Computed values

| compound | space group | functional | result |
|---|---|---|---|
| Na3SbSe3 | P213, no. 198 | r²SCAN+rVV10 | mean on site force constant (Na) 27 N/m; mean on site force constant (Sb) 149 N/m; mean on site force constant (Se) 75 N/m |
| Gd4B4O11F2 | C2/c, no. 15 | r²SCAN | mean on site force constant (Gd) 207 N/m; mean on site force constant (B) 554 N/m; mean on site force constant (O) 333 N/m; mean on site force constant (F) 78 N/m |
| Ca2Al2Se5 | P-3m1, no. 164 | r²SCAN+rVV10 | mean on site force constant (Ca) 102 N/m; mean on site force constant (Al) 151 N/m; mean on site force constant (Se) 112 N/m |
| 2H delafossite CuCrO2 | - | r²SCAN+U | mean on site force constant (Cu) 170 N/m; mean on site force constant (Cr) 367 N/m; mean on site force constant (O) 267 N/m |